First-principles data

With PET-OMat-S (machine-learned potential), we obtain for HfTi2Zn3 (P-3m1) a bulk modulus B_0 of 113 GPa.
Calculations on cubic cesium potassium sulfide CsKS (No. 216) with PBEsol+SOC yield a computed min. direct gap of 2.409 eV.
Calculations on cubic Hf2NiAg intermetallic (No. 225) with PBEsol yield an average volume per atom of 17.3 Å³ per atom.
With AM05, we obtain for cubic TiCr2 intermetallic (No. 227) an average DOS within approximately ±0.2 eV of the Fermi level of 0.543 states/eV per atom.